Task: estimate the HSE06 result for NaY2AgSe4 (space group P2/m) (at 1 GPa).
Answer: computed bandgap energy 2.48 eV

Q: What does r2SCAN+SOC give for ScZrGa4 (space group F-43m)?
A: The computed bandgap energy is 0.00 eV.